First-principles data

HSE06 gives the Mn_{Al} defect in wurtzite AlN (charge +1, spin 3/2, about Cs symmetry, nucleus: Al with 4 N at 1.87 to 1.89 Å, 3.16 Å from the atom with the most spin, mean of 2 alike) (remark: the isotropic part lacks core polarization) a smallest-magnitude principal component of A(²⁷Al) of 5.15 MHz, an aluminum-27 A-tensor principal value ranked second by magnitude of 5.73 MHz and a principal ²⁷Al hyperfine coupling of largest magnitude of 7.91 MHz.
HSE06 gives the Al_{Ge}-Ga_{Ge} complex in rutile GeO2 (charge 0, spin 1, about Cs symmetry, nucleus: Al with 6 O at 1.84 to 2.00 Å, part of the defect, 2.0 Å from the atom with the most spin) (remark: the isotropic part lacks core polarization) a smallest-magnitude principal component of A(²⁷Al) of -6.34 MHz, an aluminum-27 A-tensor principal value ranked second by magnitude of -7.67 MHz and a principal ²⁷Al hyperfine coupling of largest magnitude of -8.11 MHz.
HSE06 gives the Al_{Hf}-La_{Hf} complex in ordered Hf0.5Zr0.5O2 [Pc] (polar orthorhombic phase, Hf and Zr in alternate (001) planes, charge -1, spin 1/2, about C1 symmetry, nucleus: Al with 6 O at 1.88 to 2.02 Å, part of the defect, 1.88 Å from the atom with the most spin) (remark: this charge is never the stable one; the isotropic part lacks core polarization) a smallest-magnitude principal component of A(²⁷Al) of -28.9 MHz, an aluminum-27 A-tensor principal value ranked second by magnitude of -31.2 MHz and a principal ²⁷Al hyperfine coupling of largest magnitude of -31.7 MHz.
HSE06 gives Ru on Al's site in alpha-Al2O3 [R-3c] (charge 0, spin 1/2, about C3 symmetry, nucleus: Al with 6 O at 1.85 to 1.97 Å, 2.81 Å from the atom with the most spin, mean of 3 alike) (remark: the isotropic part lacks core polarization) a smallest-magnitude principal component of A(²⁷Al) of 4.10 MHz, an aluminum-27 A-tensor principal value ranked second by magnitude of 4.21 MHz and a principal ²⁷Al hyperfine coupling of largest magnitude of 6.54 MHz.
HSE06 predicts that Al on Si's site next to Si on Hf's site in HfSiO4 [I41/amd] (charge 0, spin 1/2, about C1 symmetry, nucleus: Al with 4 O at 1.73 to 1.87 Å, part of the defect, 1.87 Å from the atom with the most spin) (remark: a lower, rearranged state exists; the isotropic part lacks core polarization) has a smallest-magnitude principal component of A(²⁷Al) of -10.8 MHz, an aluminum-27 A-tensor principal value ranked second by magnitude of -12.9 MHz and a principal ²⁷Al hyperfine coupling of largest magnitude of -13.7 MHz.